First-principles data

formula	space group	method	largest persistent d-electron local moment in the paramagnet [μB]	maximum instantaneous local moment of a d shell [μB]	quasiparticle mass renormalization
Nb3Te2	I4/mmm	PBEsol+DMFT	0.093	1.747	1.098